DFT results

r²SCAN+D3(BJ) run on H12CuSnN2O6 [P-1], (100)-plane biaxial strain: +3%, cell clamped out of plane finished: net spin moment = 0.05 μB per atom
DFT-PBEsol run on hexagonal iron(II) telluride, uniaxial strain ε = -0.5% along [0001] finished: net spin moment = 0.75 μB per atom
DFT-PBE run on HfRuTi2O8 [P2] finished: net spin moment = 0.17 μB per atom
DFT-PBE run on NaV2S4 [P2/m] finished: net spin moment = 0.06 μB per atom